Computed values

r2SCAN predicts that cubic Mg6SiO8 (Fm-3m) has an electronic permittivity by r2SCAN of 2.87.
r2SCAN gives trigonal HgMg2F6 (P-31m) an electronic permittivity by r2SCAN of 2.33.
r2SCAN predicts that monoclinic Cd3NaRbO4 (Cm) has an electronic permittivity by r2SCAN of 4.54.
r2SCAN gives Mg2NbN3 (P21/c) an electronic permittivity by r2SCAN of 7.44.
r2SCAN predicts that sulvanite NbCu3Te4 (P-43m) has an electronic permittivity by r2SCAN of 8.97.
r2SCAN gives monoclinic CdAg2SiTe3S (Cm) an electronic permittivity by r2SCAN of 8.40.
r2SCAN gives In4Se3 (Pnnm) an electronic permittivity by r2SCAN of 12.97.
r2SCAN gives rhombohedral tristrontium aluminate (Sr3Al2O6) (R-3m) an electronic permittivity by r2SCAN of 3.02.